DFT results

Y2O3, Al migration by the vacancy mechanism, bixbyite, on Y's site, paired with a vacancy of Y, charge -3 | RPA+ on HSE06's orbitals (remark: this method missed its lab check) | energy barrier for migration in three dimensions: 2.31 eV